Computed values

* α-cristobalite SiO2(101) with 4.9 single silanols per nm², reaction O-Zr(C5H5)(NMe2)2* + O3 → O-Zr(NMe2)2(C5H5O3)* (oxidant's insertion; following O-H* + ZrCp(NMe2)3 → O-Zr(C5H5)(NMe2)2* + HNMe2; the grafted Zr is bonded to one O of the surface), 1.63 nm² cell: transition-state theory on RPBE//r2SCAN+rVV10 (remark: not checked against measurements; one determinant describes ozone poorly) log10 of the gas-surface reaction rate in s⁻¹ per free site at a reactant gas pressure of 1 Torr and 100 °C -5.3, log10 of the gas-surface reaction rate in s⁻¹ per free site at a reactant gas pressure of 1 Torr and 200 °C -4.0, log10 of the gas-surface reaction rate in s⁻¹ per free site at a reactant gas pressure of 1 Torr and 300 °C -3.1, log10 of the gas-surface reaction rate in s⁻¹ per free site at a reactant gas pressure of 1 Torr and 400 °C -2.4